Simulation summary

Calculations on the (110) face of SrY2Ni4Ga2 intermetallic in C2/m, no. 12 (7.6 Å thick) with LDA yield a density of states within about 0.2 eV of the Fermi level of 0.832 states/eV per atom. Calculations on the (10-10) surface of Sc2Au3In in P-3m1 (4.1 Å film) with r2SCAN yield a density of states within about 0.2 eV of the Fermi level of 0.815 states/eV per atom. With r²SCAN+rVV10, we obtain for the (10-11) face of V6Fe7 intermetallic in R-3m, no. 166 (7.8 Å thick) (remark: doubtful) a density of states within about 0.2 eV of the Fermi level of 0.811 states/eV per atom, a spin polarisation near the Fermi level of -6.26 % and a largest spin moment on one atom of 3.221 μB. Calculations on the (010) face of magnesium nickel phosphide MgNi5P2 in Immm, no. 71 (12.7 Å thick) with PBEsol yield a density of states within about 0.2 eV of the Fermi level of 0.625 states/eV per atom. With r2SCAN, we obtain for the (001) face of Au5Zn2Al2 intermetallic in C2/m, no. 12 (5.2 Å thick) a density of states within about 0.2 eV of the Fermi level of 0.268 states/eV per atom. With r2SCAN, we obtain for the (10-11) surface of WRh3 in P63/mmc (9.6 Å film) a density of states within about 0.2 eV of the Fermi level of 0.966 states/eV per atom. Calculations on the (11-20) surface of Hf2CSb in P63/mmc (8.4 Å film) with r²SCAN+SOC yield a density of states within about 0.2 eV of the Fermi level of 0.356 states/eV per atom. With WC, we obtain for Mg2Ga in P63/mmc a density of states within about 0.2 eV of the Fermi level of 0.367 states/eV per atom. With MS-B86bl, we obtain for a (100) surface slab of Ru4Ir4Co intermetallic (approximately 8 Å thick, indexed in the unit cell of the ordered structure) a density of states within about 0.2 eV of the Fermi level of 1.223 states/eV per atom, a spin polarisation near the Fermi level of -4.34 % and a largest spin moment on one atom of 1.515 μB. Calculations on the (010) face of Ta3MoAs3P in Cm, no. 8 (8.4 Å thick) with HSE06 yield a density of states within about 0.2 eV of the Fermi level of 0.332 states/eV per atom. Calculations on the (10-10) face of TiCu3Al2 intermetallic in P6_3/mmc, no. 194 (10.6 Å thick) with r²SCAN+rVV10 yield a density of states within about 0.2 eV of the Fermi level of 0.570 states/eV per atom. With optB88-vdW, we obtain for the (010) face of Sc6Au5Ga intermetallic in Cmmm, no. 65 (21.4 Å thick) (remark: doubtful) a density of states within about 0.2 eV of the Fermi level of 0.735 states/eV per atom. Calculations on the (010) face of hafnium niobium titanium oxide HfNbTi2O8 in Cmmm, no. 65 (10.0 Å thick) with PBEsol yield a density of states within about 0.2 eV of the Fermi level of 0.445 states/eV per atom, a spin polarisation near the Fermi level of 44.12 % and a largest spin moment on one atom of 0.287 μB. With LDA, we obtain for a (001) surface slab of scandium bismuth telluride Sc3BiTe2 (approximately 12 Å thick, indexed in the ordered unit cell, with Se on the outermost Te sites) a density of states within about 0.2 eV of the Fermi level of 0.865 states/eV per atom. Calculations on the (110) face of YScPd2 intermetallic in Fm-3m, no. 225 (7.1 Å thick) with r2SCAN yield a density of states within about 0.2 eV of the Fermi level of 0.651 states/eV per atom. With BEEF-vdW, we obtain for the (100) face of silver copper tin selenide Ag2CuSnSe4 in I-42m, no. 121 (8.5 Å thick) a density of states within about 0.2 eV of the Fermi level of 0.496 states/eV per atom. With LDA (VWN), we obtain for the (101) face of CrNi4 intermetallic in I4/m, no. 87 (8.7 Å thick) a density of states within about 0.2 eV of the Fermi level of 1.440 states/eV per atom. Calculations on ScRuNiSi2 in I-4m2 with HSE12s yield a density of states within about 0.2 eV of the Fermi level of 0.312 states/eV per atom. Calculations on the (10-10) surface of CaY2Cu6 in P6/mmm (6.3 Å film) with r²SCAN+SOC (remark: doubtful) yield a density of states within about 0.2 eV of the Fermi level of 0.736 states/eV per atom. Calculations on the (10-10) face of Sc3Pd2Ni intermetallic in P-3m1, no. 164 (7.9 Å thick) with r²SCAN+rVV10 yield a density of states within about 0.2 eV of the Fermi level of 0.829 states/eV per atom. Calculations on the (101) face of tantalum copper germanide Ta5Cu4Ge4 in I4/m, no. 87 (6.9 Å thick) with r²SCAN+SOC yield a density of states within about 0.2 eV of the Fermi level of 0.481 states/eV per atom. Calculations on the (110) face of RuNi4Al5 intermetallic in P4/m, no. 83 (13.6 Å thick) with LDA yield a density of states within about 0.2 eV of the Fermi level of 0.450 states/eV per atom. With r²SCAN+rVV10, we obtain for TiNbNi2Zn2 in P-3m1 a density of states within about 0.2 eV of the Fermi level of 0.410 states/eV per atom. With r2SCAN, we obtain for the (010) face of chromium palladium arsenide CrPdAs in Pnma, no. 62 (5.7 Å thick) a density of states within about 0.2 eV of the Fermi level of 0.620 states/eV per atom, a spin polarisation near the Fermi level of 4.46 % and a largest spin moment on one atom of 3.682 μB.